Compound  Symmetry  Method  Ionisation energy by G0W0 at the most stable face [eV]  Electron affinity by G0W0 [eV]
(001)-oriented thallium(III) oxychloride surface  No. 59  band alignment in G0W0 (on r2SCAN's bands)  8.49  6.66
(0001)-oriented B3 Li2 N3 Te1 surface  No. 150  band alignment in G0W0 (on r2SCAN's bands)  5.43  1.18